Crystal  Space group  System  Functional  Γ_4ph/Γ_total of heat-carrying phonons (r2SCAN, 300 K) [%]  Phonon mean free path at 50% cumulative lattice thermal conductivity at 300 K (BTE, r2SCAN) [nm]
Y2PtSe  P63/mmc  temperature: 300  DFT (r2SCAN)  5.05  26.0